When Co substituting for B in BN in F-43m (12.5% Co) is calculated with r2SCAN, the calculated largest energy gap near the Fermi level is 1.730 eV and the calculated HOMO-LUMO energy gap ΔE_HL is 0.000 eV. In the lab, undoped BN (zincblende, F-43m) shows a band gap of 6.4 eV (300 K, indirect).
We ran HSE06 on the P_Ge defect (site 3 of 10) in Ge₁₀Si₅C in Pm (site fraction 1/20) and found that its substitution energy is -0.04 eV.
We ran r2SCAN on the Zr-Rh-Au compound Zr₂RhAu₆ in C2/m and found that its shortest interatomic contact is 2.725 Å.
We ran BLYP on the V_La× defect (site 2 of 5) in La-Al-Sn compound La₁₄AlSn in P4/mmm (simulation box of 32 atoms) and found that its density of states within about 0.4 eV of the Fermi energy is 1.473 states/eV per atom.
We ran N12-SX on beryllium copper gallium telluride (Be₂CuGaTe₄) in I-42m and found that its calculated largest energy gap near the Fermi level is 1.620 eV and its calculated HOMO-LUMO energy gap ΔE_HL is 1.620 eV.
When a (001)-oriented surface of yttrium gallium nitride (Y₄Ga₂N) in I4/mmm (22.3 Å thick film) is calculated with PET-OMat-S (machine-learned potential), the surface energy γ is 0.53 J m-2.
We ran r2SCAN on the Hg_Al defect in Mg-Cu-Al compound MgCu₆Al in P-6m2 (site fraction 1/6) and found that its density of states within about 0.4 eV of the Fermi energy is 0.286 states/eV per atom.
When the V_Co× defect (14-fold site) in Mn-Co-Ga compound MnCo₃Ga₂ in Cmmm (simulation box of 24 atoms) is calculated with HSE06, the max. atomic spin moment m_s is 3.829 μ_B.
When the Ru_In defect in CuAu-type InCuS₂ (site fraction 1/8) is calculated with r2SCAN+rVV10, the substitution energy is 2.30 eV.
We ran HISS on the Sc-Pd-Cu-Ga compound Sc₄PdCu₂Ga in R-3m and found that its density of states within about 0.4 eV of the Fermi energy is 0.491 states/eV per atom.
We ran HISS on a (100)-oriented surface of Ag₂Te₂Se in C2/m (13.8 Å thick film) and found that its calculated band-gap energy is 0.00 eV.
We ran rVV10 on the Nb_Mo defect in MoW₃S₃Se₅ in Pm (site fraction 1/4) and found that its substitution energy is -0.69 eV.